Computed values

crystal; case; functional; remark; A_iso(⁶⁹Ga) [MHz]; Ga-69 dipolar hyperfine constant A_dip (A∥ = A_iso + 2A_dip) [MHz]
gallium nitride; Fe(Ga)-Si(Ga) pair, charge +1, spin 5/2, about C1 symmetry, nucleus: Ga with 4 N at 1.94 to 1.96 Å, 3.19 Å from the atom with the most spin; DFT-HSE06; the isotropic part lacks core polarization; 6.47; 1.06